Computed values

When one Ti atom on free-standing monolayer 1H-MoSe2 with O in place of one Se of the upper face is calculated with r²SCAN+rVV10 (remark: this method missed its lab check), the binding strength at the deepest site, measured from the isolated atom (positive if bound) is 3.30 eV, the energy at the penetration transition state, referenced to the free atom is -1.62 eV, the ΔE at the most stable site vs. bulk Ti is 1.57 eV, the energy relative to bulk Ti at the transition state for passing through is 3.25 eV, the lowest-energy-site energy with respect to an adatom on the pristine monolayer is -1.32 eV and the saddle-point energy for permeation through the sheet, relative to an adatom on the pristine sheet is 0.36 eV.

When an isolated Mn atom on suspended defect-free graphene, strained 6% biaxially in tension is calculated with r²SCAN+rVV10 (remark: this method missed its lab check), the binding strength at the deepest site, measured from the isolated atom (positive if bound) is 0.89 eV, the energy at the penetration transition state, referenced to the free atom is 2.14 eV, the ΔE at the most stable site vs. bulk Mn is 2.56 eV and the energy relative to bulk Mn at the transition state for passing through is 5.59 eV.

We ran RPBE on r²SCAN+rVV10 geometries on one Mg atom on free-standing graphene with a divacancy whose 4 rim atoms are each terminated by one H (remark: the same calculation in r2SCAN+rVV10 missed its lab check) and found that its binding strength at the deepest site, measured from the isolated atom (positive if bound) is -0.06 eV, its energy at the penetration transition state, referenced to the free atom is 1.92 eV, its lowest-energy-site energy with respect to an adatom on the pristine monolayer is 0.01 eV and its saddle-point energy for permeation through the sheet, relative to an adatom on the pristine sheet is 1.87 eV.

When the Cl-H pair (Cl on Cu's site and interstitial H) in copper (Cu) in Fm-3m, no. 225 (108-site cell, 2.46 Å separation, no common host neighbours, H with 5 Cu neighbours) is calculated with PBEsol on rescaled r²SCAN geometries (remark: not checked against measurements), the binding energy Eb (positive values indicate an attractive interaction) is 0.041 eV.

When lone aluminum atom on a free-standing one-layer 1T-PtS2 membrane with two S vacancies, one in each face and as near each other as possible is calculated with HSE06+rVV10 on r²SCAN+rVV10 geometries (remark: the same calculation in r2SCAN+rVV10 missed its lab check; the empty opening is metastable; a lower state that displaces an atom of the sheet isn't counted), the binding strength at the deepest site, measured from the isolated atom (positive if bound) is 5.45 eV and the lowest-energy-site energy with respect to an adatom on the pristine monolayer is -3.78 eV.

When one calcium atom on an unsupported 1H-WSe2 monolayer with a pair of selenium vacancies stacked directly above one another in the two faces is calculated with r²SCAN+rVV10 (remark: this method missed its lab check), the binding strength at the deepest site, measured from the isolated atom (positive if bound) is 3.18 eV, the energy at the penetration transition state, referenced to the free atom is 1.16 eV, the ΔE at the most stable site vs. bulk Ca is -0.94 eV, the energy relative to bulk Ca at the transition state for passing through is 3.40 eV, the lowest-energy-site energy with respect to an adatom on the pristine monolayer is -2.21 eV and the saddle-point energy for permeation through the sheet, relative to an adatom on the pristine sheet is 2.13 eV.

When Au adatom on free-standing single-layer hexagonal BN with a four-atom vacancy (one N plus its three nearest neighbours) and 6 O-substituted rim atoms is calculated with RPBE on r²SCAN+rVV10 geometries (remark: the same calculation in r2SCAN+rVV10 missed its lab check; a site away from the opening is lower), the binding strength at the deepest site, measured from the isolated atom (positive if bound) is -0.25 eV and the lowest-energy-site energy with respect to an adatom on the pristine monolayer is 0.06 eV.

We ran r²SCAN+rVV10 on one Mo atom on free-standing monolayer 1H-MoSe2 with one Mo vacancy (remark: this method missed its lab check) and found that its binding strength at the deepest site, measured from the isolated atom (positive if bound) is 12.13 eV, its energy at the penetration transition state, referenced to the free atom is -4.45 eV, its ΔE at the most stable site vs. bulk Mo is -6.14 eV, its energy relative to bulk Mo at the transition state for passing through is 1.55 eV, its lowest-energy-site energy with respect to an adatom on the pristine monolayer is -11.16 eV and its saddle-point energy for permeation through the sheet, relative to an adatom on the pristine sheet is -3.48 eV.

We ran rev-vdW-DF2 on r²SCAN+rVV10 geometries on Sn single atom + V_S(top) in free-standing 1H-WS2 monolayer (remark: the same calculation in r2SCAN+rVV10 missed its lab check) and found that its binding strength at the deepest site, measured from the isolated atom (positive if bound) is 2.99 eV, its energy at the penetration transition state, referenced to the free atom is 5.06 eV, its lowest-energy-site energy with respect to an adatom on the pristine monolayer is -1.95 eV and its saddle-point energy for permeation through the sheet, relative to an adatom on the pristine sheet is 6.09 eV.

We ran r2SCAN meta-GGA on the Ti-Ti pair (Ti on Al's site) in copper dialuminide (CuAl2) in I4/mcm, no. 140 (theta phase, 96-site supercell, separated by 3.37 Å (3.19 Å in the perfect lattice), with 4 neighboring host atoms in common) (remark: not checked against measurements; may not be converged with the k-mesh) and found that its binding energy Eb (positive values indicate an attractive interaction) is 0.039 eV.

When an Al adatom on a free-standing 1H-MoS2 monolayer with a single top-side S vacancy, biaxially stretched by 6% is calculated with RPBE on r²SCAN+rVV10 geometries (remark: the same calculation in r2SCAN+rVV10 missed its lab check), the binding strength at the deepest site, measured from the isolated atom (positive if bound) is 3.46 eV, the energy at the penetration transition state, referenced to the free atom is -0.90 eV, the lowest-energy-site energy with respect to an adatom on the pristine monolayer is -1.64 eV and the saddle-point energy for permeation through the sheet, relative to an adatom on the pristine sheet is 0.92 eV.

When one Y atom on defect-free freestanding single-layer 1T-SnS2 is calculated with rev-vdW-DF2 on r²SCAN+rVV10 geometries (remark: the same calculation in r2SCAN+rVV10 missed its lab check; may not be converged), the binding strength at the deepest site, measured from the isolated atom (positive if bound) is 7.78 eV.